We ran DFT (PBEsol) on tetragonal InGaB2N4 (space group I-42m) (-0.8% uniaxial strain along [001]) and found that its energy relative to the unstrained cell is 0.668 meV/atom and its uniaxial stress, positive in tension is -2.696 GPa. When orthorhombic cadmium diphosphide (+2.4% biaxial strain in the (001) plane, other dimensions held) is calculated with r2SCAN meta-GGA, the energy relative to the unstrained cell is 11.61 meV/atom and the mean in-plane stress, positive in tension is 3.138 GPa.